Within r²SCAN+rVV10+SOC, the (100) Co$_2$LaGe$_2$ surface [I4/mmm] (8.0 Å film) is found to have a density of states N(E) averaged over approximately E$_F$ ± 0.2 eV of 0.622 states/eV per atom.
Within LDA (VWN), NaZnSb (sodium zinc antimonide) [P4/nmm] is found to have a density of states N(E) averaged over approximately E$_F$ ± 0.2 eV of 0.133 states/eV per atom.
Within DFT-PBEsol, the (001) surface of YP [Fm-3m] (5.6 Å film) is found to have a density of states N(E) averaged over approximately E$_F$ ± 0.2 eV of 0.043 states/eV per atom.
Within LDA (VWN), a sheet of VAsBr [P3m1] (2 layers) is found to have a density of states N(E) averaged over approximately E$_F$ ± 0.2 eV of 1.029 states/eV per atom and a largest local spin magnetic moment μ$_{spin}$ of 0.000 μ_B.
Within DFT-PBE, Mn (elemental manganese) [Fm$\bar{3}$m] is found to have a density of states N(E) averaged over approximately E$_F$ ± 0.2 eV of 1.442 states/eV per atom and a ⟨v$_F$⟩ of 4.208 10⁵ m/s.
TiHf$_2$CN$_2$ [I4/mmm] was studied in DFT-PBE, where its density of states N(E) averaged over approximately E$_F$ ± 0.2 eV equals 0.281 states/eV per atom.
A sheet of MoNbS$_4$ [Pmma] (1 layer) was studied in DFT (LDA), where its density of states N(E) averaged over approximately E$_F$ ± 0.2 eV equals 0.494 states/eV per atom.
The (001) surface of TiNiSi [P4/nmm] (18.6 Å film) was studied in revPBE, where its density of states N(E) averaged over approximately E$_F$ ± 0.2 eV equals 0.537 states/eV per atom.
Within DFT-PBE, ZrCuSiAs [P4/nmm] is found to have a density of states N(E) averaged over approximately E$_F$ ± 0.2 eV of 0.176 states/eV per atom.
The (110) surface plane of NiSi$_2$ (nickel disilicide) [Fm$\bar{3}$m] (5.8 Å film) was studied in revPBE, where its density of states N(E) averaged over approximately E$_F$ ± 0.2 eV equals 0.510 states/eV per atom.
B33 TiNi was studied in DFT-PBEsol, where its density of states N(E) averaged over approximately E$_F$ ± 0.2 eV equals 0.645 states/eV per atom.
the (110) fcc cobalt metal surface (12.4 Å film) was studied in DFT-PBE, where its density of states N(E) averaged over approximately E$_F$ ± 0.2 eV equals 1.155 states/eV per atom, its DOS spin polarization near E$_F$ equals -75.74 % and its largest local spin magnetic moment μ$_{spin}$ equals 1.878 μ_B.
Within DFT (r2SCAN), the (110) Ti$_2$HfN$_3$ surface [I4/mmm] (6.5 Å film) is found to have a density of states N(E) averaged over approximately E$_F$ ± 0.2 eV of 0.354 states/eV per atom.
the (010) ordered NiGe$_{0.5}$Si$_{0.5}$ surface [Pmc2$_1$] (11.3 Å film) was studied in DFT-PBE, where its density of states N(E) averaged over approximately E$_F$ ± 0.2 eV equals 0.516 states/eV per atom.
Co$_4$Fe [I4/mmm] was studied in DFT-PBEsol, where its density of states N(E) averaged over approximately E$_F$ ± 0.2 eV equals 0.966 states/eV per atom, its DOS spin polarization near E$_F$ equals -58.95 %, its polycrystalline shear modulus in the Voigt-Reuss-Hill approximation equals 100.2 GPa, its VRH Young's modulus equals 261.5 GPa, its C$_{11}$ equals 407.3 GPa and its C$_{12}$ equals 75.24 GPa.
Within DFT-PBE, the (11$\bar{2}$0) ZnCuSe$_2$ surface [R3m] (4.0 Å film) is found to have a density of states N(E) averaged over approximately E$_F$ ± 0.2 eV of 0.915 states/eV per atom.
The (10-10) surface of 1T-NiTe2 [P-3m1] (13.3 Å film) was studied in DFT-PBE, where its density of states N(E) averaged over approximately E$_F$ ± 0.2 eV equals 0.540 states/eV per atom.
W3Mo [Immm] was studied in DFT (r2SCAN), where its density of states N(E) averaged over approximately E$_F$ ± 0.2 eV equals 0.438 states/eV per atom and its ⟨v$_F$⟩ equals 7.983 10⁵ m/s.
Within revPBE, the (001) C49 titanium disilicide surface (7.1 Å film) is found to have a density of states N(E) averaged over approximately E$_F$ ± 0.2 eV of 0.442 states/eV per atom.
the (010) Sn$_8$AuPd surface [C222] (17.4 Å film) was studied in DFT-PBE (remark: doubtful), where its density of states N(E) averaged over approximately E$_F$ ± 0.2 eV equals 0.481 states/eV per atom.
Within DFT-PBEsol, the (11$\bar{2}$0) WTaN$_2$ surface [P3m1] (4.6 Å film) is found to have a density of states N(E) averaged over approximately E$_F$ ± 0.2 eV of 0.363 states/eV per atom.
Within PBE+D3(BJ), SnTaSe$_2$S$_2$ [Pm] is found to have a density of states N(E) averaged over approximately E$_F$ ± 0.2 eV of 0.390 states/eV per atom.
Within DFT-PBE, the (11-20) surface of CoCu [P-6m2] (7.4 Å film) is found to have a density of states N(E) averaged over approximately E$_F$ ± 0.2 eV of 1.103 states/eV per atom, a DOS spin polarization near E$_F$ of -69.66 % and a largest local spin magnetic moment μ$_{spin}$ of 1.847 μ_B.
Within DFT (LDA), the (110) In$_4$Cu surface [Ccce] (8.2 Å film) (remark: doubtful) is found to have a density of states N(E) averaged over approximately E$_F$ ± 0.2 eV of 0.480 states/eV per atom.
Within PBE+SOC, a (110) film of RuHf (about 9 Å thick, with Al for the outermost Hf) is found to have a density of states N(E) averaged over approximately E$_F$ ± 0.2 eV of 0.534 states/eV per atom.
the (010) Al$_5$Cu$_3$Ag$_2$ surface [C2/m] (8.3 Å film) was studied in PBE+D3(BJ), where its density of states N(E) averaged over approximately E$_F$ ± 0.2 eV equals 0.383 states/eV per atom.
the (100) SnCuNi$_2$ surface [Ama2] (4.2 Å film) was studied in DFT (r2SCAN) (remark: doubtful), where its density of states N(E) averaged over approximately E$_F$ ± 0.2 eV equals 0.603 states/eV per atom.
the (100) NiIrSi$_2$ surface [Pmn2$_1$] (12.2 Å film) was studied in DFT-PBE, where its density of states N(E) averaged over approximately E$_F$ ± 0.2 eV equals 0.332 states/eV per atom.
The (100) surface of WTiO4 [I-4m2] (7.9 Å film) was studied in PBEsol+U (remark: doubtful), where its density of states N(E) averaged over approximately E$_F$ ± 0.2 eV equals 0.142 states/eV per atom.
Within DFT-PBEsol, the (001) Pd$_4$Se surface [P$\bar{4}$2$_1$c] (8.5 Å film) is found to have a density of states N(E) averaged over approximately E$_F$ ± 0.2 eV of 0.734 states/eV per atom.
A (10-10) film of Sn$_2$CuAu (about 7 Å thick, with In for the outermost Sn) was studied in DFT (r2SCAN) (remark: doubtful), where its density of states N(E) averaged over approximately E$_F$ ± 0.2 eV equals 0.425 states/eV per atom.
Within LDA (VWN), Hf$_3$S$_3$Te$_2$Se [P31m] (remark: doubtful) is found to have a density of states N(E) averaged over approximately E$_F$ ± 0.2 eV of 0.127 states/eV per atom.